First-principles data

At the r2SCAN ΔSCF on r2SCAN+rVV10 geometries level, an N atom (in C8H26N4Zr; bonded to 2 C and Zr; one of 2 alike) of reacted Zr(NMe2)4 (turned into C8H26N4Zr (with H2 from the slab, on O)) on hydroxylated monoclinic HfO2(-111) slab carrying 2.3 terminal OH groups, 2.3 bridging OH groups and 2.3 H2O molecules per square nanometer of surface (0.76 nm⁻² coverage) (remark: its lab check passed, but had no case like this; other products may be lower) shows a binding energy Eb of the nitrogen 1s level with respect to the vacuum level of the surface without adsorbates (calibrated to one measured line) of 403.47 eV. According to r2SCAN ΔSCF on r2SCAN+rVV10 geometries, a surface N atom (bonded to H and 2 Si; donating an H bond to N; level with the adsorbate-free surface's top heavy atom) beside reacted aniline (split into C6H6N (on Si) and H (on N)) on bare (10-10) face of beta-Si3N4 (0.76 nm⁻² coverage) (remark: its lab check passed, but had no case like this; other products may be lower) has a binding energy Eb of the nitrogen 1s level with respect to the vacuum level of the surface without adsorbates (calibrated to one measured line) of 403.28 eV, a N 1s CLS relative to the substrate component of -0.23 eV, a N 1s CLS in the initial-state approximation, relative to the substrate peak of -0.59 eV and a final-state relaxation term in BE(N 1s) − BE(substrate N 1s) of 0.36 eV.